Computed values

Calculations on an O atom (bonded to 3 Zn at 1.91 to 2.21 Å and 1 In at 2.17 Å; 3.7 Å from the defect's centre; 2.8 Å into the amorphous InGaZn4O7 from the interface) at an O vacancy with added 2 H (charge +2; 1.4 Å into the amorphous InGaZn4O7 from the interface) in a stack of amorphous InGaZn$_4$O$_7$ with an amorphous HfO$_2$ overlayer with DFT-HSE06 (remark: one small model of the interface; includes a wider rearrangement of the stack; atoms move off their sites) yield an IAO partial charge on O in the ground state of -1.25 e.
With optB86b-vdW on r²SCAN geometries, we obtain for vacancy-mediated migration of Bi in TaB$_2$ (No. 191) (on Ta's site, paired with a vacancy of Ta) (remark: the same calculation in r2SCAN missed its lab check) an activation energy of diffusion at a fixed vacancy concentration of 5.46 eV.